When Th2N2BrCl [P4mm] (1 + 1 superlattice) is calculated with DFT-PBEsol, the mean electron mass is 0.64 m_e.
We ran MS2 on CsSnClIBr [P4/mmm] (1 + 1 superlattice) (remark: doubtful: it includes the strain energy of another functional's geometry) and found that its energy of formation is -1.30 eV/atom.
We ran DFT (r2SCAN) on DyPtBi [F-43m] (remark: doubtful: it includes the strain energy of another functional's geometry) and found that its energy of formation is -0.98 eV/atom.
We ran DFT (LDA) on Pb4GeCSn2 [P-4m2, tetragonal] (SL with (m, n) = (1, 1)) and found that its density of states within about 0.4 eV of the Fermi level is 0.275 states/eV per atom.
When AuAg [P4/mmm, tetragonal] (SL with (m, n) = (1, 1)) is calculated with PW91, the volume is 18.0 Å³/atom.
We ran DFT (r2SCAN) on CdPbSeTe [R3m, rhombohedral] and found that its volume is 28.7 Å³/atom.
When a two-dimensional (2D) nanosheet of plumbous chloride (bilayer, parallel stacking, Cl above subsurface Cl) is calculated with rev-vdW-DF2, the ionization energy is 7.41 eV.
When a sheet of GaS (two layers, parallel, S over S) is calculated with revPBE+D3(BJ), the electron affinity is 3.54 eV.